At the optB88-vdW//rev-vdW-DF2 level, Mo(321) with adsorbed BN (remark: the same calculation in rev-vdW-DF2 missed its lab check) shows a formation energy referenced to gas-phase BH3, NH3 and H2 of -2.73 eV.
At the r2SCAN+rVV10 level, the removal of one surface atom as CuBr2(g) on Cu(110) slab, initially bare, with Br surface coverage of 5.6 atoms per square nanometre (0.72 nm² cell) (remark: not checked against measurements; an upper bound) shows an E_removal (easiest site found, any ligands from the surface) of 5.21 eV.
At the ωB97M-V//r2SCAN+rVV10 level, the reaction O-Hf(NEt2)3* + NH3 → O-Hf(NH2)(NEt2)2* + HNEt2 (co-reactant's ligand exchange; following O-H* + Hf(NEt2)4 → O-Hf(NEt2)3* + HNEt2; the grafted Hf is bonded to one O and one OH of the surface) on α-cristobalite SiO2(101) with 4.9 Q3 silanols (single Si-OH) per nm² (1.63 nm² cell) (remark: r2SCAN+rVV10 missed its lab check on barriers; a higher saddle may lie on the way; a lower path may exist) shows an Ea from the adsorbed state of 1.21 eV, an apparent activation energy (TS relative to the separated reactants) of 0.55 eV and a reverse barrier height with respect to the products in their adsorbed state of 0.66 eV.
At the r2SCAN + Boltzmann transport with electron-phonon scattering level, ZrGa2 (space group Cmmm) (axes a < c < b) (remark: this method missed its lab check) shows a phonon-limited electrical resistivity along a at 295 K of 16.9 μΩ·cm, a ρph along the b axis at 295 K of 18.8 μΩ·cm, a phonon-limited electrical resistivity along c at 295 K of 29.5 μΩ·cm, an electron-phonon resistivity ρe-ph at 295 K (inverse of the orientationally averaged conductivity) of 20.5 μΩ·cm and an electron mean free path λ at 295 K, from the ρλ product and the phonon-limited resistivity of 8.93 nm.
At the r²SCAN level, Br migration by the interstitial mechanism in InGaZnO4 (space group P2/m) (with its cations ordered, path: the lowest for long-range travel along one line, charge +1) (remark: a rival form or path lies close; it may have changed its form; not checked against measurements) shows a migration energy at +2% biaxial strain in the (001) plane of 1.589 eV.
According to DD-PBE0 on HSE06 geometries, Vac_O in polar orthorhombic HfO2 (space group Pca21) (charge +1, spin 1/2, on the O site with 3 Hf at a mean 2.10 Å, about C1 symmetry, nucleus: Hf with 7 O at 2.04 to 2.26 Å, 6.47 Å from the atom with the most spin) (remark: hardly checked against measurements for such a metal; the electron may be partly the host's own; the orbital term is left out, and may be large; the isotropic part lacks core polarization) has an A_iso(¹⁷⁷Hf) of 15.7 MHz and a ¹⁷⁷Hf anisotropic hyperfine parameter b (A∥ = a + 2b) of 0.51 MHz.
According to rev-vdW-DF2, CrB-type HfAl (space group Cmcm) has a cell volume per atom of 18.8 Å³ per atom.
At the B2GP-PLYP-D3(BJ)//ωB97X-D3(BJ) level, the gas-phase dissociative electron attachment e⁻ + SnMeCl → SnCl⁻ + CH3 (remark: not checked against measurements) shows a thermochemical reaction threshold ΔE(0 K) of 1.03 eV.
At the r²SCAN level, a Ga atom (bonded to 4 O; 3.02 Å from the defect) at interstitial H (charge +1; as a hydroxyl; nearest metals In at 2.5 Å, Ga at 2.5 Å, In at 2.6 Å, Ga at 3.0 Å and Ga at 3.0 Å) in amorphous In-Ga-Zn oxide (In:Ga:Zn = 1:2:1) (remark: such values missed their lab check; a learned potential made the glass; includes a lasting rearrangement of the glass) shows a nuclear quadrupole coupling constant C_Q of ⁷¹Ga of 13.2 MHz and an electric field gradient asymmetry parameter of 0.46.
At the rev-vdW-DF2 level, Hf2Al3 (space group Fdd2) shows a formation energy from the elements of -0.43 eV/atom.
According to transition-state theory on optB88-vdW//r2SCAN+rVV10, the reaction [C5H9O2]* + Hf(NMe2)4 → NMe2* + [C5H9O2]Hf(NMe2)3* (Hf(NMe2)4 = tetrakis(dimethylamido)hafnium) at a full inhibitor layer of pivalic acid (bound by tBuCOOH → C5H9O2* + ½ H2; 3.8 per nm²) on clean Ru(0001) surface (1.57 nm² cell, gas at 10 Pa) (remark: not checked against measurements; with estimated vibrations) has a decadic logarithm of the rate coefficient in s⁻¹ for reaction out of the adsorbed state at 250 °C of -14.1.
According to r2SCAN+rVV10, a free-standing (010) film of 6 cation layers cut from polar orthorhombic (Pca21) Hf0.5Zr0.5O2 (polar axis c, Hf and Zr in alternate planes, with 1 × (O replaced by NH) on each face per 27 Å² cell) (remark: the same calculation in HSE06 missed its lab check; sensitive to the arrangement of H; the k-mesh can miss a band edge) has an ionisation energy I from bulk Ev at the face with higher E_vac of 6.90 eV and a bulk-referenced IP of the surface with the lower vacuum energy of 6.86 eV.
At the HSE06 on r2SCAN geometries level, a Zn atom (neighbours O at 1.90, 1.91, 2.07 and 2.42 Å; nearest metal Zn at 2.85 Å; 2.22 Å from the defect) at an O vacancy (charge +1; the missing O was bonded to 1 In, 1 Ga and 2 Zn; nearest metals Ga at 1.9 Å, Zn at 2.2 Å, Zn at 2.2 Å, In at 2.9 Å and Ga at 3.2 Å) in In-Ga-Zn oxide (amorphous, 4:2:3 metal atomic ratio) (remark: a learned potential made the glass; this form is never the stable one in HSE06) shows a local s spin magnetization inside the PAW sphere of 0.011 electrons, a p spin population ρp inside the atom's PAW sphere of 0.020 electrons and a d contribution to the atomic spin moment inside the PAW sphere of 0.007 electrons.
At the r2SCAN+rVV10 level, the reaction O-H* + SiH(NMe2)3 → O-SiH(NMe2)2* + HNMe2 (first ligand exchange) on wurtzite ZnO(0001) with a bridging hydroxyl coverage of 5.6 OH/nm² (1.08 nm² cell) (remark: not checked against measurements; the polar slab has an unscreened field) shows an adsorption energy of the reactant before it reacts (negative values mean binding) of -1.36 eV, a ΔE_rxn from the separated reactants to the separated products of -0.02 eV, an overall reaction energy at the best site found, separated reactants to separated products of -1.41 eV, a ΔE_rxn from the separated reactants to the adsorbed products, prior to desorption of -0.71 eV and an E_des (product) of 0.69 eV.
According to RPBE on r2SCAN+rVV10 geometries, 1T-HfS2 monolayer, free-standing, with adjacent upper-face and lower-face S vacancies at minimum separation and one Ir atom (remark: not checked against measurements; leaving the opening costs more) has a cross-layer diffusion barrier starting at the landing site of 2.13 eV.
At the LAK on r2SCAN geometries level, an O atom (bonded to 2 In, 1 Ga and 1 Zn; 3.68 Å from the defect) at an O vacancy holding one H (charge -1; as H on metal; the missing O was bonded to 3 In and 1 Ga; nearest metals In at 1.6 Å, In at 1.7 Å, In at 2.5 Å, In at 3.3 Å and In at 3.4 Å) in amorphous In-Ga-Zn oxide (In:Ga:Zn = 4:1:1) (remark: such values missed their lab check; a learned potential made the glass; it may ionize in a larger cell; metals trap two of the electrons, and in HSE06 such forms are almost never as stable as charge +1) shows an oxygen-17 quadrupolar coupling C_Q of 4.29 MHz.
According to HSE06 on r2SCAN geometries, an O vacancy (charge +1; the missing O was bonded to 1 Ga and 2 Zn; nearest metals Ga at 1.8 Å, Zn at 1.9 Å, Zn at 2.6 Å, Zn at 2.8 Å and Zn at 2.9 Å) in amorphous Ga-Zn oxide (Ga:Zn = 1:5) (remark: not checked against measurements; a learned potential made the glass; this form is never the stable one in HSE06) has an rms width of the whole ESR spectrum from In, Ga and H hyperfine coupling of 70.5 mT, an overall ESR hyperfine broadening from In, Ga and H nuclei (standard deviation σ, single dominant nucleus excluded) of 0.8 mT and a spin PR (fraction of the ~150-atom supercell) of 0.040.
At the r²SCAN level, an O atom (bonded to 3 In and 1 Ga; 3.21 Å from the defect) at interstitial H (charge -1; as a hydroxyl; nearest metals Ga at 2.5 Å, In at 2.7 Å, Ga at 2.8 Å, In at 3.1 Å and Ga at 3.3 Å) in amorphous In-Ga oxide (In:Ga = 1:1) (remark: such values missed their lab check; a learned potential made the glass; it may ionize in a larger cell; metals trap two of the electrons, and in HSE06 such forms are almost never as stable as charge +1; includes a lasting rearrangement of the glass; the sign means little, as η is near 1) shows an oxygen-17 quadrupolar coupling C_Q of 1.94 MHz and an electric field gradient asymmetry parameter of 0.94.
At the LC-ωPBE-D3(BJ)/SMD//B3LYP-D4 level, Si–O scission in SiO2 by NH2OH(aq) (attacking atom: O, cluster model: Si(OSiH3)2(OH)-OSiH3) (3 further explicit waters, etchant at 1 mol/L, associative path) (remark: this method missed its lab check; in ωB97M-V/SMD it lies below a neighboring minimum, so is no barrier from that side) shows a Gibbs energy ΔG of transition state 2 (transfer of hydrogen) relative to the infinitely separated reactants at 25 °C of 86.9 kJ/mol and a ΔG‡ for Si-O bond cleavage via TS3 measured from the separated reactants at 25 °C of 88.0 kJ/mol.
According to r²SCAN, an O atom (bonded to 1 In and 2 Ga at 1.82 to 2.16 Å) in amorphous In-Ga-O with In:Ga = 1:5 (defect-free, quenched sample 2) (remark: such values missed their lab check; a learned potential made the glass) has an oxygen-17 quadrupolar coupling C_Q of 6.04 MHz and an electric field gradient asymmetry parameter of 0.84.
According to r2SCAN+rVV10, monoclinic (P21/c) ZrO2 with Ge on 18.8% of the cation sites (stress-free, one quasi-random Zr26Ge6O64 cell) (remark: the monoclinic phase is strongly distorted) has a tr(ε^S)/3 (static, relative) of 20.1, a lowest principal static dielectric constant at constant strain of 16.2, an intermediate principal static dielectric constant at constant strain of 20.0 and a maximum principal value of the clamped static dielectric tensor (constant strain) of 24.2.
At the HSE06 (partly with r2SCAN force constants) + T-matrix level, Ta_Ge in zinc-blende GeSi (ordered model, charge -1, 2 unpaired electrons) (remark: not checked against measurements; leaves out scattering by the defect's spin or reorientation; from a small supercell, whose images affect the defect strongly; the real, disordered material conducts heat much less well) shows a ν_res for phonon scattering of 2.0 THz.
At the RPBE//rev-vdW-DF2 level, the reaction Ti(N(CH3)2)(NH)* → Ti(N(CH3)2)* + NH* on N/Ti-terminated TiN(100) (remark: the saddle has no imaginary mode on a rigid slab) shows an Ea from the adsorbed reactant of 2.50 eV.
According to HISS, missing O atom with F added, near the boundary of amorphous Al2O3 on amorphous InGaZn4O7 (2.2 Å into the amorphous InGaZn4O7 from interface 1) (remark: one site in one model; shallow levels aren't counted) has a stable charge q between the valence and conduction band edges of a-InGaZn4O7 of 1 e.
According to r2SCAN-D4/SMD//B3LYP-D4 with no outer waters, the aqueous conversion of [InBr(H2O)5]²⁺ (octahedral, singlet) to [InBr(H2O)6]²⁺ (pentagonal bipyramidal, singlet) (balanced by liquid water) (remark: not checked against measurements) has a standard free energy change ΔG° at 25 °C of 14.6 kJ/mol.
According to transition-state theory on r2SCAN+rVV10, a single Ag adatom at a B step (with a triangular microfacet) of Ag(111) (remark: this method missed its lab check on barriers; only a scale, as the barrier is under 3 kT) has a hop frequency per pathway on the terrace at 25 °C of 1.5e+11 s⁻¹, a hop frequency per pathway on the terrace at 100 °C of 2.3e+11 s⁻¹, a hop frequency per pathway on the terrace at 250 °C of 3.8e+11 s⁻¹ and a hop frequency per pathway on the terrace at 400 °C of 5e+11 s⁻¹.
At the r²SCAN level, Ti at the coincidence boundary between Mo (110) and TiN (001) (one solute atom per 0.84 nm², matched at 12:10 surface cells, rotated by 26.2°, TiN strained by -1.9% and -4.1%) (remark: not checked against measurements; an idealized interface, with no sites tried inside the TiN; the fracture surfaces are metastable) shows a solute free-surface segregation energy, Mo fracture surface vs bulk Mo substitutional site (negative if favourable) of -0.21 eV.
At the HSE06-D3(BJ)//r2SCAN+rVV10 level, the etch step (*Si)2(*SiH)Si(NH2) + H2O(g) + H2O(g) → (*Si)(*SiH)Si(NH2)(OH) + *SiH + H2O(g) (H2O breaking the Si-Si back bond, with a second H2O as the proton's relay) on (100)-oriented silicon (2×1 surface, 1 NH2 + 1 H on each dimer, all NH2 on one side of the dimer row) (1.18 nm² cell) (remark: r2SCAN+rVV10 missed its lab check on barriers) shows an Ea (from the adsorbed state) of 1.95 eV, an E(TS) − E(separated reactants) of 0.85 eV and an energy barrier for the back reaction from the adsorbed product complex of 1.54 eV.
At the ωB97X-D3(BJ) level, gaseous Ru(MeCp)H (name: hydrido(methylcyclopentadienyl)ruthenium) shows a vibrational zero-point energy of 3.242 eV.
According to r2SCAN+rVV10, the coincidence interface of Si-terminated CoSi2(111) with N-terminated wurtzite AlN(000-1) (matched at 9:13 surface cells, rotated by 13.9°, AlN strained by 0.7% and 0.7%) (remark: not checked against measurements; an idealized interface; its electronic or magnetic state is unsure) has a cleavage energy within the CoSi2, with the interfacial CoSi2 layer remaining attached of 3.26 J m⁻².
According to ωB97X-D3(BJ), the post-reactive complex for Al(CH3)3 + SiH(NH2)3 → AlH(CH3)2 + Si(CH3)(NH2)3 (gas phase) (singlet; second reactant: a molecular model of a hydride on nitride; surface modeled: silicon nitride) has an entropy change from the isolated reactants at 298 K and 1 bar of -180.7 J/(mol K), a d(Al–N) of the additional bond between the reactants of 2.05 Å, a MBO of the extra Al–N bond between the two reactants of 0.52 and a total Hirshfeld charge of the reactant 1 fragment of -0.16 e.
At the RPBE level, MoSi2 (space group I4/mmm) (C11b structure, in hydrostatic tension) (remark: not checked against measurements) shows an ideal hydrostatic tensile strength (first maximum of the true stress) of 29.7 GPa and a mean linear engineering strain corresponding to the ideal strength of 12 %.